DFT results

Within RPBE on r²SCAN geometries, Li dissolved in hexagonal tantalum nitride [P-62m, #189] (rich limits set by the pure elements or spontaneous vacancies, ignoring other compounds) (remark: the same calculation in r2SCAN missed its lab check; may not be converged with the cell's size; this route is in doubt) is found to have a Q (V_Ta mechanism, equilibrium, Ta-rich, from the most stable site) of 6.47 eV and an equilibrium E$_{a}$ for Ta-vacancy-assisted diffusion from the ground-state site, N-rich of 4.51 eV.

Within PBEsol on r²SCAN geometries, dissolved K in TaC [Fm-3m] (rich limits set by the pure elements or spontaneous vacancies, ignoring other compounds) (remark: the same calculation in r2SCAN missed its lab check) is found to have a Q (V_Ta mechanism, equilibrium, Ta-rich, from the most stable site) of 8.91 eV and an equilibrium E$_{a}$ for Ta-vacancy-assisted diffusion from the ground-state site, C-rich of 8.48 eV.